Calculated properties

r2SCAN meta-GGA predicts that S diffusion along the coincidence interface of Ir(111) with bcc Ta(110) (CSL-type match of 6:5 surface cells, in-plane rotation 19.5°, Ta strain 0.8% and -1.3%) (remark: this method missed its lab check; an idealized interface; metastable, as the host can rebuild around the defect; may depend on the cell's width) has an Em of the substitutional S–Ir vacancy pair along [-101] of 2.13 eV and an Em of the substitutional S–Ir vacancy pair along [1-21] of 2.13 eV.
r²SCAN on r²SCAN+rVV10 geometries gives an N atom (bonded to 2 C and Sn, and to Si of the surface; one of 2 alike) of intact adsorbed Sn(NMe2)4 on dried amorphous SiO2, with strained, exposed Si and 1.4 free OH per nm² (coverage 0.69 per nm²) (remark: one small patch, and a learned potential made the glass; the surface is metastable, as it has a lower form) a ground-state Bader charge of N of -1.41 e, a N Bader charge (core-hole state, incl. hole charge) of -1.28 e, a change in adsorbate Bader electron population from the ground state to the core-hole state (overestimates electron transfer) of 0.19 and a highest minus lowest initial-state N 1s core-level shift (CLS) among like atoms of 0.12 eV.
r2SCAN meta-GGA gives S on As's site next to interstitial H in zinc-blende GaAs (F-43m) (net spin 0 μB at charge +2 and 1 μB at charge +1, in a metastable form at charge +1) (remark: one charge is never the lowest (negative U); the pair isn't bound at some charges) a configuration-coordinate difference ΔQ between the q = +2 and q = +1 equilibrium geometries of 2.88 amu^½ Å and a largest atomic displacement between the +2 and +1 charge states of 0.21 Å.
PBEsol ΔSCF on r²SCAN+rVV10 geometries predicts that an F atom (bonded to Zr of the surface) of reacted ClF3 (split into ClF (on O and Zr) and 2 × F (on Zr)) on bare monoclinic ZrO2(-111) (coverage 0.75 per nm²) (remark: not checked against measurements; other products may be lower) has a F 1s CLS relative to gas-phase ClF3 (F bonded to Cl, averaged over 3 atoms) of -4.42 eV.
HSE06 hybrid DFT predicts that a germanium atom occupying a sulfur lattice site in zinc-blende ZnS (F-43m) has a ZPL energy for hole capture by the -1 charge state of 2.02 eV, a dFC (hole capture, initial charge state -1) of 0.48 eV, an avg. phonon energy (h⁺ capture at q = -1) of 25 meV, a lower limit of the Huang-Rhys parameter for hole capture at q = -1 of 19.3, a classical energy barrier for hole capture by multiphonon emission at charge -1 of 1.24 eV and a PL peak position for radiative hole capture by the -1 charge state of 1.54 eV.
r²SCAN+rVV10 gives a shorted capacitor of wurtzite Al0.67Sc0.33N (0001) between Pt(111) electrodes (8 cation planes thick, ordered alloy with zigzag chains of the rarer cation, fcc Pt strained to fit the film, abrupt single-domain model, polarized from bottom to top, with one added N atom in the layer of cation plane 4 from the bottom, one per 55 Å², neutral cell, planes counted from the interface that the polarization points away from) (remark: not checked against measurements) a mean net Bader charge on the cations of cation layer 7 of 2.23 e and a mean net Bader charge on the cations of cation layer 8 of 2.19 e.
LAK on r²SCAN geometries gives an O atom (bonded to 3 Ga; 2.47 Å from the defect) at an O vacancy (charge +2; the missing O was bonded to 3 Ga; nearest metals Ga at 2.3 Å, Ga at 2.3 Å, Ga at 2.9 Å, Ga at 3.0 Å and Zn at 3.3 Å) in amorphous ternary oxide containing gallium and zinc in a mole ratio of 5 to 1 (remark: such values missed their lab check; a learned potential made the glass; includes a lasting rearrangement of the glass) a ¹⁷O C_Q of 5.38 MHz.
r2SCAN meta-GGA gives a nitrogen interstitial in hafnium disilicide (HfSi2) (Cmcm) (remark: not checked against measurements) a relative formation energy of N (most stable site = 0) under extreme Hf-rich conditions, at which a native defect forms at no energy cost of 0.79 eV, a relative formation energy of N (most stable site = 0) under extreme Si-rich conditions, at which a native defect forms at no energy cost of 1.29 eV and a relative formation energy of N (most stable site = 0) at chemical potentials midway between the two limits of 0.37 eV.
rev-vdW-DF2 gives the band of the Hf-O stretch of O bonded to Hf and Mo (mixed with the antisymmetric Hf-O stretch of O bonded to three Hf and Mo; the higher in wavenumber of 2 such; 2 modes per cell) at the reacting site after the step O-H* + O-MoO2Cl* → (O)2MoO2* + HCl (earlier: MoO2Cl2 binds at O-H and loses Cl as HCl) on hydroxylated (-111) surface of monoclinic HfO2 with 2.3 terminal OH/nm² and 2.3 bridging OH/nm² (lateral cell size 1.3 nm²) (remark: not checked against measurements; other bonds also changed, which the equation doesn't show; the product may have lower forms; less sure, as it couples to atoms that were held) an infrared intensity I⊥ (per cell, field perpendicular to the surface plane) of 16 km/mol.
ωB97X-D3(BJ) gives an intermediate formed when Ta(CH3)2Cl3 undergoes gas-phase ligand exchange with Al(CH3)3 to yield Ta(CH3)3Cl2 and Al(CH3)2Cl (spin multiplicity 1, containing both the breaking and the forming bonds) a molar entropy at 298 K and 1 bar referenced to the isolated reactants of -186.8 J/(mol K) and a Hirshfeld charge of the first reactant fragment of 0.05 e.
harmonic transition-state theory on optB88-vdW//rev-vdW-DF2 predicts that the decomposition of surface-bound HCOOH to surface-bound COOH and H on Ir(211) with 9.1 coadsorbed CO per nm² (simulation cell of 1.09 nm² in the surface plane) (remark: the same calculation in rev-vdW-DF2 missed its lab check on clean surfaces' barriers; any barrier to entering the layer is left out) has a log10 of the reactive sticking coefficient at 300 °C, neglecting site blocking by the layer of -5.6.
HSE06 ΔSCF on r²SCAN+rVV10 geometries predicts that an F atom (in F3S; bonded to S; F-S 1.75 Å; one of 2 alike) of reacted SF6 (split into F3S (on Ge), F (on Ge) and 2 × F (on Si)) on clean Si0.5Ge0.5(100)-p(2×2) with buckled dimers (at a coverage of 0.82/nm²) (remark: not checked against measurements; one random arrangement of the alloy; other products may be lower) has a F 1s XPS chemical shift referenced to the F atom bonded to S in the free SF6 molecule of -6.00 eV.
DD-PBE0 on HSE06 geometries gives the tellurium–bismuth complex (Te_Si–Bi_Si) in diamond cubic elemental silicon (charge 0, spin 1/2, about C3v symmetry, nucleus: Si with 4 Si at 2.35 to 2.36 Å, 5.72 Å from the atom with the most spin, mean of 6 alike) (remark: probably depends on the cell's size; the isotropic part lacks core polarization) an isotropic ²⁹Si hyperfine parameter A_iso of -20.8 MHz and a ²⁹Si anisotropic HFCC A_aniso (A∥ = A_iso + 2A_aniso) of -0.31 MHz.
GGA-PBEsol predicts that the band of the umbrella of CH3 bonded to In (2 modes per cell) at the reacting site after the step InMe3 → InMe2* + Me* on bare Rh(111) (1.0 nm² cell) (remark: not checked against measurements; the product may have lower forms) has an infrared intensity I⊥ (per cell, field perpendicular to the surface plane) of 11 km/mol.
LC-ωPBE-D3(BJ)/SMD//B3LYP-D4 gives F⁻-mediated hydrolysis of the Si–O linkage in the SiO2 model compound SiF3-OSi(OH)3 under aqueous conditions (3 additional explicit water molecules, 1 M etchant, associative mechanism) (remark: this method missed its lab check) a Gibbs free energy of association of the separated reactants into the reactant complex at 25 °C of 9.1 kJ mol⁻¹, a relative free energy ΔG of the adduct IM1 at 25 °C (separated reactants taken as zero) of -26.8 kJ mol⁻¹, a ΔG_TS2 relative to the free reactants (Si-O bond forming, T = 25 °C) of 7.3 kJ mol⁻¹, a G_rel of intermediate 2 (adduct, 25 °C, reference: reactants at infinite separation) of -5.3 kJ mol⁻¹, a ΔG(separated reactants → H-transfer TS3) at 25 °C of 11.6 kJ mol⁻¹ and a free energy of adduct intermediate IM3 with respect to the isolated reactants at 25 °C of 12.3 kJ mol⁻¹.
DD-PBE0 on HSE06 geometries gives the silicon–nitrogen complex (Si_Ge–N_Ge) in diamond-cubic germanium (Fd-3m) (at the measured lattice, charge 0, spin 1/2, about Cs symmetry, nucleus: N with 1 Si at 1.80 Å and 2 Ge at 1.99 to 2.00 Å, part of the defect, 3.02 Å from the atom with the most spin) a ¹⁴N Fermi contact hyperfine constant of 40.8 MHz, a dipolar hyperfine coupling T of ¹⁴N (A∥ = A_iso + 2T) of 2.88 MHz, a quadrupolar coupling constant CQ for nitrogen-14 of -3.41 MHz and a Voronoi spin population of the atom of 0.086 electrons.
PW6B95-D3(BJ)//ωB97X-D3(BJ) gives the bimolecular gas-phase exchange TiH3I + SiH4 → TiH4 + SiH3I (remark: not checked against measurements) a ΔrH(298 K) of 124.2 kJ mol⁻¹.
DD-r²SCAN predicts that a cadmium monovacancy in zinc-blende cadmium(II) telluride (F-43m) (total magnetic moment 0 μB for q = 0 and 1 μB for q = -1) (remark: one charge is never the lowest (negative U); such values missed their lab check) has a reorganisation energy λ for q = -1, starting at the q = 0 equilibrium geometry of 1.54 eV.
r²SCAN + T-matrix predicts that a cerium atom occupying an indium lattice site in IGZO (ZnInGaO4) (R3m) (ordered host, defect in charge state +1) (remark: not checked against measurements; the defect's scattering is probably a little low; a charged defect's resonance can depend on the cell's size; the real, disordered material conducts heat much less well) has a minimum resonant phonon-scattering frequency, sharp or broad, from the phase shifts δ(ω) of 2.2 THz.
HSE06 hybrid DFT predicts that an O vacancy with added H and F near the a-SiO2/a-InGaZnO4 interface (1.2 Å deep in a-InGaZnO4, measured from interface 2) (remark: one site in one model; this method missed its lab check) has a one third of the trace of the 115In hyperfine tensor A, atom with the most spin, charge state +1 of 2344.6 MHz.
LAK on r²SCAN geometries predicts that an O atom (bonded to 1 In and 2 Ga; 2.61 Å from the defect) at an O vacancy (charge +2; the missing O was bonded to 4 In; nearest metals In at 2.2 Å, In at 2.4 Å, In at 2.6 Å, In at 2.7 Å and In at 3.5 Å) in amorphous In-Ga oxide (In:Ga = 2:1) (remark: such values missed their lab check; a learned potential made the glass) has a ¹⁷O C_Q of 3.96 MHz.
rev-vdW-DF2 predicts that gaseous Ga(thd)3 (from the crystal with space group C2/c, 4 formula units per primitive cell, hypothetical packing copied from the Sc analogue, an ordered model of a disordered crystal) has a total dipole moment of 1.43 D and an average Ga–O bond length of 1.971 Å.
r2SCAN meta-GGA gives a Zn atom (bonded to 4 O; to 5 O without the defect; 2.67 Å from the defect) at an O vacancy (charge +2; the missing O was bonded to 2 In, 1 Ga and 1 Zn; nearest metals In at 2.3 Å, In at 2.6 Å, Zn at 2.7 Å, Ga at 2.7 Å and In at 3.4 Å) in amorphous In-Ga-Zn oxide (In:Ga:Zn = 2:3:1) (remark: not checked against measurements; a learned potential made the glass; without the cell's charged background, about 0.2 eV higher per unit of positive charge; with the core hole its sign may differ) an initial-state Zn 1s binding energy relative to the average for zinc in the defect-free film of 0.59 eV and an initial-state Zn 1s core-level binding energy shift relative to the same atom in the defect-free structure of 0.38 eV.
HSE06 hybrid DFT gives a tantalum interstitial in Bi3SbTe6 (R-3m) (alloy with ordered site occupancies) a d_min(Ta–Te), q = +5 of 2.66 Å, a d_min(Ta–Te), q = +3 of 2.68 Å, a d_min(Ta–Te), q = +2 of 2.76 Å and a d_min(Ta–Sb), q = +1 of 2.71 Å.
transition-state theory on r²SCAN+rVV10 gives a single Ir adatom at a B step (with a triangular microfacet) of Re(0001) (remark: this method missed its lab check on barriers) a hop frequency per pathway on the terrace at 25 °C of 48 s⁻¹, a hop frequency per pathway on the terrace at 100 °C of 7000 s⁻¹, a hop frequency per pathway on the terrace at 250 °C of 2e+06 s⁻¹ and a hop frequency per pathway on the terrace at 400 °C of 4.7e+07 s⁻¹.
ωB97X-D3(BJ) predicts that the gas-phase protolysis W((CH3)3CN)2(N(CH3)2)2 + HCOOH → W((CH3)3CN)2(N(CH3)2)(HCOO) + HN(CH3)2 has a r(W–O) for the bond formed in the first product of 2.07 Å, a first-product Mayer bond order for the newly created W–O bond of 0.88, a Hirshfeld stockholder charge on the first product's tungsten atom of 0.67 e, a length of the newly formed H–N bond in the second product of 1.01 Å and a Mayer bond order of the new H-N bond in the second product of 0.98.
ωB97M-V/SMD//B3LYP-D4 gives the fourth intermediate in the aqueous cleavage of the Si-N bond of Si(CH3)(NH2)2-NHSiH3 (a cluster model of SiCN) by water (helped by NH3) (3 further explicit waters, etchant at 1 mol/L, associative path; at this point: adduct) a Wiberg bond index of the Si–N bond to the leaving group of 0.39, an IAO atomic charge at the Si centre of 1.65 e, an IAO charge on the leaving N of -0.95 e and a Wiberg bond order (WBO) of the new silicon–oxygen bond of 0.89.
PBEsol on HSE06 geometries gives Be on Al's site next to Li on Al's site in wurtzite AlN (P63mc) (charge -1, spin 1, about C1 symmetry, nucleus: Al with 4 N at 1.88 to 1.89 Å, 1.89 Å from the atom with the most spin) (remark: the isotropic part lacks core polarization) an a_iso(²⁷Al) of -12.7 MHz and a ²⁷Al anisotropic hyperfine constant b (A∥ = a + 2b) of 0.51 MHz.
optB86b-vdW gives an antiparallel bilayer of GaSe-type AlS on GaS sliding from AbbA BaaB to AbbA CbbC stacking (stacking listed bottom to top, anions in uppercase, layers strained to a common in-plane lattice constant) (remark: not checked against measurements; this method probably binds layers somewhat too strongly) an interlayer binding energy (in AbbA BaaB stacking) of 19.32 meV/Å², a sliding energy barrier per cell from AbbA BaaB stacking of 12.83 meV per unit cell, a sliding barrier per area (out of AbbA BaaB stacking) of 1.158 meV/Å² and an activation energy for sliding out of the AbbA CbbC stacking of 11.98 meV per unit cell.
TASK on r²SCAN geometries predicts that hexagonal wurtzite CdS (P6₃mc) containing 5.5×10²⁰ I per cm³ on S sites, 2.78% of them (ordered neutral dopants, r2SCAN+rVV10 lattice parameters of the pristine host, spin-orbit coupling neglected) (remark: the same calculation in HSE06 missed its lab check) has a theoretical doping-induced change in the separation of the host-like conduction and valence band edges of -0.043 eV.
r²SCAN+rVV10 predicts that the reaction Si-CH3 + HBr → Si-Br + CH4 of one molecule with one Si-CH3 bond in organosilicate glass (SiCOH) with one methyl group to three Si (modelled as Si30C10O55H30) (at one 1.84 Å bond picked for a low product, with the attacked Si bonded to 3 O and 1 C, and the leaving C to 3 H and 1 Si at angles of 111°, 111° and 111° to the bond, in the product) (remark: the glass is a bond-switching model) has a Bader charge on the attacked Si atom of 3.15 e and a q_Bader(Br of the molecule) of -0.71 e.
r²SCAN on PBEsol geometries gives randomly placed F atoms on W sites in wolfram (W) (Im-3m) (6.0 defects per 100 lattice sites) (remark: many defects may have changed form on relaxing) a DOS at EF of 0.44 states/(eV atom).